{"formula": "Fe3Co3PtNi5 intermetallic", "sg": "Pm", "case": "+2.4% strain applied along the [001] axis", "xc": "LDA", "total magnetic moment per atom [μB per atom]": 1.35}
{"formula": "potassium gadolinium cobalt oxide (KGdCo2O6)", "sg": "P4/mmm", "xc": "PBEsol", "total magnetic moment per atom [μB per atom]": 1.11}
{"formula": "strontium hafnium ruthenium oxide (Sr2HfRuO6)", "sg": "I4/m", "case": "(100)-plane biaxial strain: -1%", "xc": "RPBE", "total magnetic moment per atom [μB per atom]": 0.20}
{"formula": "TiWCo3Ni3 intermetallic", "sg": "Pmm2", "case": "lattice parameters set to TiWRu3Ni3 values", "xc": "PBE", "total magnetic moment per atom [μB per atom]": 0.09}